Simulation summary

Li2I3 (space group R-3c) by DFT (PBE) → ΔE$_f$ -1.03 eV atom⁻¹
ScZrCoGe$_4$ (space group Cmcm, no. 63) by DFT (PBE) → cell volume per atom 17.3 Å3/atom
Pt5Si6 (space group C2/c), at 6 GPa by DFT (PBEsol) → cell volume per atom 15.3 Å3/atom
SnGe2SiO8 (space group P2/m), -1% biaxial strain in the (001) plane by DFT (PBEsol) (remark: without LO-TO splitting) → highest phonon wavenumber at q = 0 (without LO–TO splitting) 852 1/cm
Ga$_2$AlP$_3$ (space group Imm2, no. 44), in the Ga$_2$AlAs$_3$ lattice by SevenNet-l3i5 (machine-learned potential) → Hill-averaged shear modulus G$_H$ 40.34 GPa, Young's modulus E in the Hill approximation 90.34 GPa
3R-WS$_2$ by rev-vdW-DF2 → elastic stiffness c33 47.43 GPa, elastic stiffness c44 17.02 GPa, Poisson's ratio (Voigt–Reuss–Hill average) 0.212
ScPtSb (space group F$\bar{4}$3m, no. 216), in the ScNiSb lattice by hybrid DFT (HSE06) → calculated E$_{gap}$ 1.11 eV
Pb2ZrTiO6 (space group I4mm) by PBE0 → calculated E$_{gap}$ 4.08 eV